DFT results

Calculations on a complex of phosphorus replacing silicon and phosphorus replacing silicon in beta-Si3N4 with PBE0 (remark: some electrons of P_Si–P_Si(-4) may be the host's own; P_Si–P_Si(-4) may not be converged; some electrons of P_Si(-3) may be the host's own) yield an association energy (isolated defects minus complex) for P(Si)^{3-} + P(Si)^{-} → (P(Si)-P(Si))^{4-} of -0.39 eV.